Calculated properties

NbO₄Zr (Cmmm) was studied in r²SCAN, where its formation energy per atom equals -3.16 eV atom⁻¹. Within r2SCAN+rVV10, Tl2BiGaO4 (Pmn21) is found to have a formation energy per atom of -1.28 eV atom⁻¹. Within r²SCAN, La₆PdRh₃ (P2₁/m) is found to have a formation energy per atom of -0.68 eV atom⁻¹. Au₂SbSn (Pmmm) was studied in r²SCAN, where its formation energy per atom equals -0.06 eV atom⁻¹. Within r²SCAN, GaSb₃Zr₅ (P6₃/mcm) is found to have a formation energy per atom of -0.87 eV atom⁻¹. Within r²SCAN, In₆Mg₂Sn (P1̄) is found to have a formation energy per atom of -0.05 eV atom⁻¹. Within r2SCAN+rVV10, Cs3Pu2ZrTe6 (C2/m) is found to have a formation energy per atom of -1.37 eV atom⁻¹. Ba₄InRh (C2/c) was studied in r²SCAN, where its formation energy per atom equals -0.32 eV atom⁻¹. Within r²SCAN, Ta3PdN (Cmcm) is found to have a formation energy per atom of -0.67 eV atom⁻¹. HfKPS₅ (C2/m) was studied in r2SCAN+rVV10, where its formation energy per atom equals -1.19 eV atom⁻¹. B₄Ru (Pmmn) was studied in r²SCAN, where its formation energy per atom equals -0.09 eV atom⁻¹. C₄H₈O₂S₂ (P2₁/c) was studied in r2SCAN+rVV10, where its formation energy per atom equals -0.28 eV atom⁻¹.